With HISS, we obtain for the (010) ordered In0.5Ga0.5S surface (P2_1/m) (11.0-Å-thick slab) an ionization potential of 5.3 eV.

With EAM (force field), we obtain for Ti2MoCu (Fm-3m) a shear modulus (Hill average) of 48.90 GPa, a Young's modulus (Hill average) of 129.8 GPa, an elastic constant C11 of 157.9 GPa, an elastic constant C12 of 108.2 GPa, an elastic constant C44 of 76.75 GPa and a Poisson's ratio (Hill average) of 0.327.

Calculations on the (001) Gd2S3-type Y2O3 surface (Pnma) (6.4-Å-thick slab) with GW (G₀W₀@PBE) yield a calculated band gap of 5.4 eV. In the lab, bulk Y2O3 (Ia-3) shows a band gap of 5.6 eV (approximate).

With r2SCAN+rVV10, we obtain for the (010) TaNiP surface (Pnma) (5.3-Å-thick slab) a work function of 4.6 eV.

With DFT (PBEsol), we obtain for the (001) surface of SrTeO4 (C2/c) (4.1 Å film) a mean distance to the nearest neighbour of 1.985 Å, a distance between the film's outermost nuclei of 2.526 Å and a shortest distance between two atoms of 1.870 Å.

With DFT (r2SCAN), we obtain for ZrNb5Mo10 (Imma) (middle pair) a density of states within about 0.4 eV of the Fermi level of 0.613 states/eV per atom and an interaction energy of the pair (negative for attraction) of 0.003 eV.

Calculations on the (100) ordered BeSn0.5Si0.5P2 surface (I-4) (13.1-Å-thick slab) with hybrid DFT (HSE06) yield a calculated band gap of 0.2 eV.

Calculations on CdAs2 (P41212) with DFT (r2SCAN) yield a lattice constant a of 5.639 Å and a lattice constant c of 20.72 Å.

Calculations on Y3Ag2Si4 (C2/m) with hybrid DFT (HSE06) yield a density of states within about 0.4 eV of the Fermi level of 0.286 states/eV per atom.

Calculations on a (001)-oriented slab of VSiO3 (around 10 Å in thickness, indices relative to the ordered structure's axes, outermost O exchanged for Se) with DFT (r2SCAN) yield a magnetic moment of 0.5 μB/atom.

With DFT (PBEsol), we obtain for Sc2CS (R-3m) a density of states within about 0.4 eV of the Fermi level of 0.096 states/eV per atom.

With DFT (r2SCAN), we obtain for a neutral v_K center (site 1 of 2) in K2CdPbO4 (P2/m) (32-site supercell) a net spin moment of the cell of 1 μB and a largest spin moment on one atom of 0.163 μB.

With DFT (PBEsol), we obtain for NbPt2 (Immm) a density of states within about 0.4 eV of the Fermi level of 0.554 states/eV per atom.

Calculations on the (100) BaUTe4 surface (C2/m) (12.3-Å-thick slab) with DFT (PBEsol) yield a work function of 3.9 eV.

Calculations on a neutral v_Pt center (site 2 of 2) in Ba2Pt3 (C2/c) (Ba-rich case, periodic cell with 30 atoms) with BEEF-vdW (remark: doubtful: it includes the strain energy of another functional's geometry) yield a formation energy of 0.3 eV.

With hybrid DFT (HSE06), we obtain for ordered In0.4Ga0.4Al0.2Sb (I-4m2) a formation energy of -0.2 eV/atom.

With PET-OMAD-S (machine-learned potential), we obtain for La3BiS2 (P-3m1) (remark: without LO-TO splitting) a highest zone-center phonon of 220 cm-1.

Calculations on a (100)-oriented slab of Mg2Ru2Sn (thickness ≈ 10 Å, indices referred to the ordered cell) with DFT (r2SCAN) (remark: doubtful: the cells may be in different spin or electronic states, so their differences needn't come from the stated change) yield a work function of 3.9 eV.

Calculations on the (11-20) CuGePS surface (R3m) (3.7-Å-thick slab) with r2SCAN+rVV10+SOC (remark: doubtful: it includes the strain energy of another functional's geometry) yield a surface energy of 0.7 J/m2.

Calculations on CrAu4 (I4/m) with DFT (r2SCAN) yield a volume of 17 Å³/atom.

With DFT (PBEsol), we obtain for a Zn_Mn center (site 2 of 3) in Mn3Fe2Pd2Ni3 (P4mm) (8.33% Zn doping) a density of states within about 0.4 eV of the Fermi level of 0.810 states/eV per atom, a spin polarisation near the Fermi level of -36.44 %, a net spin moment of the cell of 73.04 μB and a largest spin moment on one atom of 3.559 μB.

Calculations on a neutral v_S center (site 2 of 6) in Pb5Sn3S8 (Pmm2) (32-site supercell, all Δμ = 0 relative to the elemental phases) with DFT-LDA yield a formation energy of 2.5 eV.

With MS-B86bl, we obtain for the (110) surface of Cs2RbGaF6 (Fm-3m) (12.9 Å film) (remark: doubtful: it includes the strain energy of another functional's geometry) a surface energy of 0.2 J/m2.

With r2SCAN+D3(BJ), we obtain for a two-dimensional structure of HgB2C8N8 (P-3m1) (N = 2 layers) a calculated smallest direct gap of 4.951 eV.